formula & case & method & remark & result \\
\hline
low-density amorphous InGaZnO4 (4.75 g/cm³) & O atom (bonded to 1 Ga and 3 Zn at 1.91 to 2.12 Å), defect-free, quenched sample 1 & r2SCAN & such values missed their lab check; a learned potential made the glass & ¹⁷O quadrupole coupling constant (C_Q) -2.38 MHz; EFG tensor asymmetry 0.82 \\
amorphous 4:1:1 indium-gallium-zinc oxide & O atom (bonded to 2 In and 1 Ga; to 3 In and 1 Ga without the defect; 2.80 Å from the defect) at an O vacancy holding two H (charge 0; as two H on metals; the missing O was bonded to 2 In, 1 Ga and 1 Zn; nearest metals Ga at 2.0 Å, In at 2.4 Å, Zn at 2.4 Å, In at 2.5 Å and In at 3.2 Å) & r2SCAN & such values missed their lab check; a learned potential made the glass & ¹⁷O quadrupole coupling constant (C_Q) 4.83 MHz; EFG tensor asymmetry 0.33 \\
amorphous In-Ga-Zn oxide (In:Ga:Zn = 2:1:1) & O atom (bonded to 2 In and 2 Zn at 1.96 to 2.22 Å), defect-free, quenched sample 3 & r2SCAN & such values missed their lab check; a learned potential made the glass & ¹⁷O quadrupole coupling constant (C_Q) 2.20 MHz; EFG tensor asymmetry 0.78 \\
amorphous In-Ga-Zn oxide (In:Ga:Zn = 4:2:3) & O atom (bonded to 1 In, 1 Ga and 1 Zn; 2.78 Å from the defect) at interstitial H (charge -1; as a hydroxyl; nearest metals Zn at 2.3 Å, Ga at 2.3 Å, Zn at 2.6 Å, Zn at 2.7 Å and In at 2.7 Å) & r2SCAN & such values missed their lab check; a learned potential made the glass; metals trap two of the electrons, and in HSE06 such forms are almost never as stable as charge +1 & ¹⁷O quadrupole coupling constant (C_Q) 4.83 MHz; EFG tensor asymmetry 0.24 \\
amorphous 1:4:1 indium-gallium-zinc oxide & O atom (bonded to 1 In and 2 Ga at 1.83 to 2.16 Å) (the lower in coupling of 2 such), defect-free, quenched sample 1 & r2SCAN & such values missed their lab check; a learned potential made the glass & ¹⁷O quadrupole coupling constant (C_Q) 4.06 MHz; EFG tensor asymmetry 0.49 \\
Ga2O3 (amorphous) & O atom (bonded to 3 Ga at 1.88 to 1.96 Å), defect-free, quenched sample 3 & r2SCAN & such values missed their lab check; a learned potential made the glass & ¹⁷O quadrupole coupling constant (C_Q) 6.09 MHz; EFG tensor asymmetry 0.30 \\
amorphous 1:2:1 indium-gallium-zinc oxide & O atom (bonded to 2 Ga and 1 Zn; 3.22 Å from the defect) at an O vacancy (charge +2; the missing O was bonded to 3 Ga; nearest metals Ga at 2.5 Å, Ga at 2.6 Å, Ga at 2.8 Å, Zn at 3.5 Å and Ga at 3.6 Å) & LAK on r²SCAN geometries & such values missed their lab check; a learned potential made the glass; includes a lasting rearrangement of the glass & ¹⁷O quadrupole coupling constant (C_Q) 5.60 MHz \\
amorphous 10:1:1 indium-gallium-zinc oxide & O atom (bonded to 4 In; 2.92 Å from the defect) (the higher in coupling of 2 such) at an O vacancy holding two H (charge +2; as one H on metal and a hydroxyl; the missing O was bonded to 4 In; nearest metals In at 2.1 Å, In at 2.2 Å, In at 2.3 Å, In at 2.3 Å and In at 3.4 Å) & r2SCAN & such values missed their lab check; a learned potential made the glass & ¹⁷O quadrupole coupling constant (C_Q) 1.92 MHz; EFG tensor asymmetry 0.64 \\
amorphous In-Ga-Zn oxide (In:Ga:Zn = 3:1:2) & O atom (bonded to 3 In and 1 Ga at 1.95 to 2.27 Å), defect-free, quenched sample 7 & LAK on r²SCAN geometries & such values missed their lab check; a learned potential made the glass & ¹⁷O quadrupole coupling constant (C_Q) 3.11 MHz \\
amorphous 1:3:6 indium-gallium-zinc oxide & O atom (bonded to 3 Ga; 2.71 Å from the defect) at interstitial H (charge -1; as a hydroxyl; nearest metals Zn at 2.5 Å, Zn at 2.6 Å, Zn at 2.7 Å, Ga at 2.8 Å and Ga at 2.8 Å) & r2SCAN & such values missed their lab check; a learned potential made the glass; metals trap two of the electrons, and in HSE06 such forms are almost never as stable as charge +1 & ¹⁷O quadrupole coupling constant (C_Q) 5.82 MHz; EFG tensor asymmetry 0.18 \\
a-InZnO (In:Zn = 1:1) & O atom (bonded to 3 In and 1 Zn; 3.54 Å from the defect) at interstitial H (charge +1; as a hydroxyl; nearest metals Zn at 2.4 Å, Zn at 2.6 Å, In at 2.6 Å, In at 2.8 Å and In at 3.0 Å) & r2SCAN & such values missed their lab check; a learned potential made the glass & ¹⁷O quadrupole coupling constant (C_Q) -1.74 MHz; EFG tensor asymmetry 0.70 \\
In2O3 (amorphous) & O atom (bonded to 3 In; 3.12 Å from the defect) at an O vacancy (charge +2; the missing O was bonded to 4 In; nearest metals In at 2.2 Å, In at 2.3 Å, In at 2.3 Å, In at 2.7 Å and In at 3.6 Å) & LAK on r²SCAN geometries & such values missed their lab check; a learned potential made the glass; includes a lasting rearrangement of the glass & ¹⁷O quadrupole coupling constant (C_Q) 4.37 MHz \\
amorphous 3:1:1 indium-gallium-zinc oxide & O atom (bonded to 2 In and 1 Zn; 3.42 Å from the defect) at interstitial H (charge -1; as H on metal; nearest metals In at 1.9 Å, In at 2.1 Å, In at 2.9 Å, In at 3.2 Å and In at 3.7 Å) & LAK on r²SCAN geometries & such values missed their lab check; a learned potential made the glass; usually not the lowest form at this charge; includes a lasting rearrangement of the glass & ¹⁷O quadrupole coupling constant (C_Q) -4.41 MHz \\
amorphous In-Ga-Zn oxide (In:Ga:Zn = 1:1:4) & O atom (bonded to 4 Zn; to 3 Zn without the defect; 2.82 Å from the defect) at an O vacancy holding one H (charge -1; as H on metal; the missing O was bonded to 1 In and 3 Zn; nearest metals Zn at 1.6 Å, Zn at 1.8 Å, In at 2.0 Å, Zn at 2.1 Å and Zn at 3.5 Å) & HSE06 on r²SCAN geometries & such values missed their lab check; a learned potential made the glass; it may ionize in a larger cell; metals trap two of the electrons, and in HSE06 such forms are almost never as stable as charge +1 & ¹⁷O quadrupole coupling constant (C_Q) 2.37 MHz \\
amorphous 5:1:6 indium-gallium-zinc oxide & O atom (bonded to 1 In, 1 Ga and 1 Zn at 1.88 to 2.15 Å), defect-free, quenched sample 4 & LAK on r²SCAN geometries & such values missed their lab check; a learned potential made the glass; the sign means little, as η is near 1 & ¹⁷O quadrupole coupling constant (C_Q) 4.28 MHz \\
a-InGaO (In:Ga = 2:1) & O atom (bonded to 2 In and 1 Ga at 1.95 to 2.25 Å), defect-free, quenched sample 2 & r2SCAN & such values missed their lab check; a learned potential made the glass & ¹⁷O quadrupole coupling constant (C_Q) -5.67 MHz; EFG tensor asymmetry 0.59 \\